Simulation summary

Formula & Space group & System & Theory & Remark & Surface energy σ [J/m²] & experiment \\
\hline
tetragonal tungsten disilicide(001) surface & I4/mmm & slab thickness = 7.8 Å & PET-OMAD-S (machine-learned potential) & - & 2.49 & - \\
Pt$_{2}$S$_{2}$SeTe(010) surface & Cm & slab thickness = 5.6 Å & DFT-r2SCAN & doubtful: it includes the strain energy of another functional's geometry & 0.93 & - \\
Al$_{2}$AsSb(11$\bar{2}$0) surface & R3m & slab thickness = 8.5 Å & DFT-PBEsol & doubtful: it includes the strain energy of another functional's geometry & 0.63 & - \\
CdO & F-43m & (110) surface, 3.6 Å film & PBE+D3 & - & 0.94 & CdO (Fm-3m): mean surface energy 0.5 J/m² (rough surface enthalpy from heat of dissolution of powder, heat of solution calorimetry) \\
B33 ZrNi(010) surface & Cmcm & slab thickness = 14.8 Å & PET-OMAD-S (machine-learned potential) & - & 1.44 & - \\
MgHg2S2Se & P3m1 & (11-20) surface, 6.4 Å film & MACE-MPA-0 (machine-learned potential) & - & 0.27 & - \\
HfZrN$_{2}$(110) surface & P4/mmm & slab thickness = 6.8 Å & DFT-PBE & - & 1.40 & - \\
BaPSe$_{3}$(010) surface & P2$_{1}$/c & slab thickness = 16.3 Å & PBE+D3 & doubtful: it includes the strain energy of another functional's geometry & 0.54 & - \\
CoAl$_{3}$(11$\bar{2}$0) surface & R$\bar{3}$m & slab thickness = 4.2 Å & DFT-PBEsol & - & 1.59 & - \\
stishovite (silica) & P4$_{2}$/mnm & (110) face, slab thickness = 12.0 Å & DFT (LDA) & doubtful: it includes the strain energy of another functional's geometry & 1.57 & SiO2 (amorphous): mean surface energy 0.27 J/m² (surface enthalpy) \\
Ge5SSe2Te2 & Cm & (010) surface, 4.0 Å film & MACE-MPA-0 (machine-learned potential) & - & 0.13 & - \\
fluorite-type barium fluoride(111) surface & - & slab thickness = 14.5 Å & WC & - & 0.37 & surface energy 0.28 J/m² (single crystal, (111) face, low temperature, cleavage) \\
MgAg$_{3}$(100) surface & I4/mmm & slab thickness = 6.1 Å & DFT-r2SCAN & doubtful: it includes the strain energy of another functional's geometry & 1.03 & - \\
ZrRuNiSi$_{2}$(100) surface & I$\bar{4}$m2 & slab thickness = 5.8 Å & DFT-PBE & - & 2.28 & - \\
LiMgPdHg & F-43m & (110) surface, 9.2 Å film & DFT-PBEsol & doubtful: it includes the strain energy of another functional's geometry & 1.00 & - \\
Ge$_{4}$Si$_{3}$C(11$\bar{2}$0) surface & P3m1 & slab thickness = 7.5 Å & DFT-PBEsol & - & 0.70 & - \\
MgCdZn$_{2}$O$_{4}$(010) surface & Amm2 & slab thickness = 8.0 Å & DFT-r2SCAN & - & 2.29 & - \\
CsKS(110) surface & F$\bar{4}$3m & slab thickness = 8.2 Å & RPBE & - & 0.21 & - \\
Ti$_{2}$MoAl(110) surface & Fm$\bar{3}$m & slab thickness = 11.1 Å & DFT-PBEsol & - & 2.27 & - \\
Na$_{4}$IrO$_{4}$(001) surface & I4/m & slab thickness = 7.0 Å & DFT-PBEsol & - & 0.51 & - \\
WMoN$_{2}$(100) surface & Imm2 & slab thickness = 7.1 Å & DFT (LDA) & doubtful: it includes the strain energy of another functional's geometry & 2.63 & - \\
TiTaNbC$_{3}$(110) surface & I4mm & slab thickness = 6.7 Å & DFT-PBE & - & 1.48 & - \\
FeRh$_{2}$Ni(11$\bar{2}$0) surface & P$\bar{6}$m2 & slab thickness = 6.5 Å & DFT-PBEsol & doubtful & 2.91 & - \\
KAg$_{3}$Se$_{2}$(110) surface & C2/m & slab thickness = 12.7 Å & SevenNet-l3i5 (machine-learned potential) & - & 0.20 & - \\
BaScO$_{2}$I(100) surface & Cmcm & slab thickness = 6.0 Å & DFT-PBEsol & - & 0.87 & - \\
B2 ruthenium monosilicide(110) surface & - & slab thickness = 8.2 Å & DFT (LDA) & - & 2.04 & - \\
Ga$_{2}$AlPAs$_{2}$(11$\bar{2}$0) surface & P3m1 & slab thickness = 5.9 Å & PET-OMAD-S+D3(BJ) (machine-learned potential) & - & 1.05 & - \\
orthorhombic zinc germanium nitride(100) surface & Pna2$_{1}$ & slab thickness = 13.6 Å & PBE+U & doubtful: it includes the strain energy of another functional's geometry & 1.63 & - \\
Al$_{3}$PAs$_{2}$(11$\bar{2}$0) surface & P3m1 & slab thickness = 8.0 Å & DFT-PBE & - & 0.74 & - \\
Nb$_{5}$Te$_{4}$(001) surface & I4/m & slab thickness = 7.3 Å & DFT-PBEsol & - & 1.25 & - \\
Cu$_{4}$OSe(110) surface & P$\bar{4}$3m & slab thickness = 9.9 Å & r2SCAN+rVV10 & - & 0.45 & - \\
KAlF$_{4}$ (potassium tetrafluoroaluminate) & I$\bar{4}$m2 & (100) face, slab thickness = 18.3 Å & PW91 & doubtful: it includes the strain energy of another functional's geometry & 0.24 & - \\